{"formula": "Na2Be3S4", "sg": "P-6m2", "case": "+2.4% biaxial strain in the (0001) plane", "xc": "GW (G₀W₀@PBEsol)", "calculated band gap [eV]": 4.16}
{"formula": "MgMn4O8", "sg": "R-3m, rhombohedral", "case": "no spin", "xc": "PBEsol", "volume [Å³ per atom]": 9.9}
{"formula": "WMo7N8", "sg": "P3m1, trigonal", "case": "+0.5% biaxial strain in the (0001) plane", "xc": "MACE-MPA-0 (machine-learned potential)", "energy relative to the unstrained cell [meV/atom]": 0.829, "mean in-plane stress, positive in tension [GPa]": 2.563}
{"formula": "Ti4Si3Ge", "sg": "P2/m, monoclinic", "case": "+1.5% uniaxial strain along [100]", "xc": "PBEsol", "density of states within about 0.2 eV of the Fermi level [states/eV per atom]": 0.525, "energy relative to the unstrained cell [meV/atom]": 1.256, "uniaxial stress, positive in tension [GPa]": 1.625}
{"formula": "Mn2Al2PbSi", "sg": "P4mm, tetragonal", "case": "spins alternating (100) planes", "xc": "LDA", "net moment [μB per atom]": 0.00}
{"formula": "Ca2ScTaO6", "sg": "P4/mmm, tetragonal", "xc": "rev-vdW-DF2", "remark": "doubtful", "mean electron mass [electron masses]": 0.43}
{"formula": "CuGe2SnO5", "sg": "P3m1", "case": "+1% biaxial strain in the (0001) plane", "xc": "LDA", "density of states within about 0.2 eV of the Fermi level [states/eV per atom]": 0.262, "spin polarisation near the Fermi level [%]": -48.26, "largest spin moment on one atom [μB]": 0.163}
{"formula": "Ti2GaAl", "sg": "P4/mmm, tetragonal", "case": "+0.75% biaxial strain in the (001) plane", "xc": "PBE", "calculated band gap [eV]": 0.00}
{"formula": "Ag2SiTe3", "sg": "Cc, monoclinic", "xc": "MACE-MPA-0 (machine-learned potential)", "shear modulus (Hill average) [GPa]": 10.94, "Young's modulus (Hill average) [GPa]": 29.71, "Poisson's ratio (Hill average)": 0.357, "longitudinal speed of sound in a polycrystal [km/s]": 2.987, "transverse speed of sound in a polycrystal [km/s]": 1.408, "elastic Debye temperature [K]": 149.5}
{"formula": "Hg4SSeTe2", "sg": "Pm, monoclinic", "xc": "PBEsol", "remark": "doubtful: it includes the strain energy of another functional's geometry", "energy of formation [eV per atom]": -0.15}
{"formula": "ScAlN2", "sg": "P3m1, trigonal", "case": "on the lattice of GaAlN2", "xc": "HSE06", "calculated band gap [eV]": 4.35}
{"formula": "W2Mo2S3Se5", "sg": "P3m1, trigonal", "xc": "optB88-vdW", "energy of formation [eV per atom]": -0.78}